LDA gives Pca2₁ HfO2 with Mg on 6.25% and W on 6.25% of the cation sites (at zero stress, single quasirandom Hf28Mg2W2O64 supercell without domain walls, tensor axes: 1 long axis, 3 along P (P = 0 in fluorite)) (remark: not checked against measurements) a C44 of 90 GPa, a C55 of 92 GPa and a C66 of 129 GPa. HSE06 predicts that Pca2₁ HfO2 with Ba on 3.12% and Mo on 3.12% of the cation sites (at zero stress, single quasirandom Hf30BaMoO64 supercell without domain walls, tensor axes: 1 long axis, 3 along P (P = 0 in fluorite)) (remark: not checked against measurements) has a C44 of 88 GPa, a C55 of 59 GPa and a C66 of 114 GPa. LDA predicts that polar orthorhombic (Pca21) ZrO2 with Ga on 12.5% of the cation sites and compensating vacancies on 3.12% of the O sites ((111) film at 0% biaxial strain, one quasi-random Zr28Ga4O62 cell, single domain, axis 1 the long one and 3 along the polarization as counted from fluorite) (remark: not checked against measurements; the polar phase is strongly distorted) has a C44 of 64 GPa, a C55 of 51 GPa and a C66 of 68 GPa. r²SCAN predicts that Pca2₁ HfO2 with 12.5% Gd on cation sites, compensated by vacancies on 3.12% of O sites ((111) thin film under 0% epitaxial strain, equal biaxial, one Hf28Gd4O62 SQS supercell, single-domain, Cartesian 1 along the longest lattice vector of the polar cell, 3 along +P with fluorite as the zero of polarization) (remark: not checked against measurements) has a C44 of 79 GPa, a C55 of 60 GPa and a C66 of 102 GPa. LDA gives polar orthorhombic (Pca21) ZrO2 with La on 9.38% of the cation sites and V on 9.38% of the cation sites (stress-free, one quasi-random Zr26La3V3O64 cell, single domain, axis 1 the long one and 3 along the polarization as counted from fluorite) (remark: not checked against measurements) a C44 of 65 GPa, a C55 of 47 GPa and a C66 of 83 GPa. r²SCAN gives polar orthorhombic (space group No. 29) Hf0.5Zr0.5O2 with Sr on 3.12% of cation sites, compensating V_O on 1.56% and uncompensated V_O on 1.56% of O sites (at zero stress, single quasirandom Zr16Hf15SrO62 supercell without domain walls, tensor axes: 1 long axis, 3 along P (P = 0 in fluorite)) (remark: not checked against measurements) a C44 of 82 GPa, a C55 of 75 GPa and a C66 of 113 GPa. LDA gives polar orthorhombic (Pca21) HfO2 with Sr on 3.12% of the cation sites, compensating vacancies on 1.56% of the O sites and uncompensated vacancies on 3.12% of the O sites (stress-free, one quasi-random Hf31SrO61 cell, single domain, axis 1 the long one and 3 along the polarization as counted from fluorite) (remark: not checked against measurements) a C44 of 89 GPa, a C55 of 89 GPa and a C66 of 125 GPa. r2SCAN+rVV10 predicts that Pca2₁ ZrO2 with La on 12.5% and Mo on 6.25% of the cation sites (at zero stress, single quasirandom Zr26La4Mo2O64 supercell without domain walls, tensor axes: 1 long axis, 3 along P (P = 0 in fluorite)) (remark: not checked against measurements) has a C44 of 68 GPa, a C55 of 56 GPa and a C66 of 89 GPa. r2SCAN+rVV10 gives polar orthorhombic (Pca21) ZrO2 with Zn on 3.12% of the cation sites and compensating vacancies on 1.56% of the O sites ((001) film at +2% biaxial strain, one quasi-random Zr31ZnO63 cell, single domain, axis 1 the long one and 3 along the polarization as counted from fluorite) (remark: not checked against measurements) a C44 of 74 GPa, a C55 of 62 GPa and a C66 of 91 GPa. r²SCAN predicts that polar orthorhombic (Pca21) HfO2 with Al on 6.25% of the cation sites and W on 3.12% of the cation sites (stress-free, one quasi-random Hf29Al2WO64 cell, single domain, axis 1 the long one and 3 along the polarization as counted from fluorite) (remark: not checked against measurements) has a C44 of 89 GPa, a C55 of 64 GPa and a C66 of 115 GPa.